Computed values

ScGa₂Al₂ in #139 / r²SCAN (remark: doubtful: two programs disagree under PBEsol) / mean distance to the nearest neighbour 2.584 Å / lattice constant a 4.004 Å / lattice constant c 11.12 Å / mean distance from the Sc site to its 16 nearest neighbours 3.247 Å
C15 ScNi₂ / r²SCAN (remark: without LO-TO splitting) / top optical phonon 330 cm-1
BiTaSe₄ in #52 / SevenNet-l3i5 (machine-learned potential) / volume 28.0 Å³/atom
WTa₃Te₈ in #187 / mBEEF / theoretical band gap 0.00 eV
Ca₂Al₂Te₅ in #164 / r²SCAN+D3(BJ) / hole mass (harmonic mean over directions) 0.498 m_e / shear modulus (Hill average) 15.35 GPa / Young's modulus (Hill average) 38.97 GPa / elastic constant C11 61.19 GPa / elastic constant C12 23.43 GPa
La₂GaNiO₆ in #148 / HSE06 / net moment 0.10 μB/atom
Ga₄NAs₃ in #8 / GFN1-xTB (tight binding) / volume 20.8 Å³/atom
VMnFeSn in #216 / r²SCAN (remark: doubtful: a missing or small moment may come from starting with too little spin, or none) / energy of formation 0.15 eV/atom
HfSn₂ in #63 / r²SCAN / theoretical band gap 0.00 eV
GePbMg₂O₄ in #25 / r²SCAN+rVV10 / energy of formation -1.84 eV/atom
Ir2P5O12 in C2/m / GGA-PBEsol (remark: doubtful: the average over energy may be far from the value at the Fermi level itself, and can even change the other way) / density of states within about 0.4 eV of the Fermi level 0.137 states/eV per atom
MgCr3VS8 in R3m / GGA-PBEsol / energy of formation -0.83 eV/atom
Ga₂Al₂BAs₅ in #160 / mBEEF (remark: doubtful: it includes the strain energy of another functional's geometry) / energy of formation -0.33 eV/atom
Ni₂S₃ in #148, using the Ni₂Se₃ cell parameters / LDA / density of states within about 0.2 eV of the Fermi level 0.649 states/eV per atom
NbV4Ir in F-43m / PET-OMat-S (machine-learned potential) / volume 14.3 Å³/atom
RbKNaAs in #186 / HSE06 / onset of strong absorption (10 per μm) 2.019 eV / reflectance at 589 nm 30.23 % / refractive index at 589 nm 3.300 / extinction coefficient at 589 nm 0.657 / refractive index at 193 nm 0.724 / extinction coefficient at 193 nm 0.947
Ta₄VW in #51 / PET-OMat-S (machine-learned potential) / transverse speed of sound in a polycrystal 1.666 km/s / elastic Debye temperature 217.6 K
TaCoGe₂ in #129 / HSE06 / density of states within about 0.2 eV of the Fermi level 0.305 states/eV per atom / shear modulus (Hill average) 117.3 GPa / Young's modulus (Hill average) 290.9 GPa / elastic constant C11 314.4 GPa / elastic constant C12 138.9 GPa / elastic constant C13 120.9 GPa
TaNb₂N₃ in #155 / HSE06 / elastic constant C44 252.6 GPa / Poisson's ratio (Hill average) 0.209 / longitudinal speed of sound in a polycrystal 8.145 km/s / transverse speed of sound in a polycrystal 4.938 km/s / elastic Debye temperature 738.1 K
GdNiSi in #109 / GGA-PBEsol / density 7.545 g/cm³ / mean distance to the nearest neighbour 2.509 Å / lattice constant a 3.978 Å / lattice constant c 13.57 Å / mean distance from the Gd site to its 12 nearest neighbours 3.026 Å
C₂Cl₄N₃P in #63, 6 GPa / PET-MAD-S 1.6+D3(BJ) (machine-learned potential) / volume 15.5 Å³/atom
CaMoO4 in I41/a, at 16 GPa / PET-MAD-S 1.6 (machine-learned potential) / shear modulus (Hill average) 27.86 GPa / Young's modulus (Hill average) 78.81 GPa / elastic constant C11 246.1 GPa / elastic constant C12 145.1 GPa / elastic constant C13 99.40 GPa / elastic constant C33 213.6 GPa; vs experiment: CaMoO4 (I41/a) at ambient pressure: shear modulus = 40 GPa, Young's modulus = 103 GPa, C12 = 64.8 GPa (single crystal, 293 K), C13 = 44.8 GPa (single crystal, 293 K), C33 = 125.86 GPa (single crystal); CaMoO4 (powellite, I41/a) at ambient pressure: C11 = 144 GPa (single crystal, 298 K)
Hf₂Nb₅ in #139 / GGA-PBEsol / density of states within about 0.2 eV of the Fermi level 1.477 states/eV per atom
CsRb₂MnO₄ in #121, 1.5 GPa / AM05 / largest spin moment on one atom 1.534 μB